Calculated properties

krypton (Fm-3m), external pressure of 3 GPa by DFT-LDA → hole effective mass (harmonic mean over directions) 1.219 m_0
ordered Zn0.375Hg0.625S (Pm), at the lattice parameters of Zn3Cd5S8 by r2SCAN meta-GGA → hole effective mass (harmonic mean over directions) 0.240 m_0
KCaSbCl6 (P312) by DFT (PBEsol) (remark: doubtful: two programs disagree under PBEsol) → hole effective mass (harmonic mean over directions) 5.074 m_0
Ba4 Mg1 O5 (I4/m) by SCAN+rVV10 (remark: doubtful) → hole effective mass (harmonic mean over directions) 0.998 m_0
Br1 Cr1 Te1 (R3m) by HSE06 hybrid DFT → hole effective mass (harmonic mean over directions) 0.539 m_0, highest spin magnetic moment among all atomic sites 3.443 Bohr magnetons
ordered Sr0.75Ca0.25CdO2 (Pm) by r2SCAN meta-GGA (remark: doubtful) → hole effective mass (harmonic mean over directions) 1.422 m_0
Mg2Hg3Te5 (I-4m2), +0.8% biaxial strain in the (001) plane by DFT (PBEsol) (remark: doubtful: the gap is so narrow that the bands may be inverted) → hole effective mass (harmonic mean over directions) 0.092 m_0
Pb7 Se3 Te4 (R-3m), uniaxial strain ∥ [0001]: -1.6% by DFT (PBEsol) → hole effective mass (harmonic mean over directions) 0.102 m_0, elastic strain energy 1.062 meV per atom, applied uniaxial stress (σ > 0 for tension) -0.661 GPa
C2N2O6S2 (C2/c) by HSE06+D3(BJ) (remark: doubtful) → hole effective mass (harmonic mean over directions) 7.538 m_0
C18H12N4 (P-1) by rVV10 (remark: doubtful) → hole effective mass (harmonic mean over directions) 0.747 m_0
Ge1 Hg1 Li2 S2 Se2 (Fmm2), ε_biax = -1% in the (001) plane by DFT (PBEsol) (remark: doubtful) → hole effective mass (harmonic mean over directions) 0.993 m_0
C14H12N2Se4 (P-1), at 2 GPa by DFT-LDA → hole effective mass (harmonic mean over directions) 2.354 m_0